Computed values

| Crystal | Symmetry | Case | Functional | Distance between Cl and its nearest neighbor O in the +1 charge state [angstrom] |
|---|---|---|---|---|
| cubic lanthanum oxide | Ia-3 | chlorine at an interstitial site | HSE06 | 1.89 |